{"compound": "Ag₃IrCl₂F₆", "space_group": "C2/m", "method": "r²SCAN", "field gradient Vzz (Cl) [×10²¹ V/m²]": 9.50, "field gradient's asymmetry (Cl)": 0.89, "quadrupole coupling size (Cl) [MHz]": 18.8, "highest NQR line (Cl) [MHz]": 10.6}
{"compound": "MgPuBr₄ (magnesium plutonium bromide)", "space_group": "P2/m", "method": "r2SCAN+rVV10", "nearest neighbours (Mg–Br) [Å]": 2.67, "nearest neighbours (Pu–Br) [Å]": 2.98}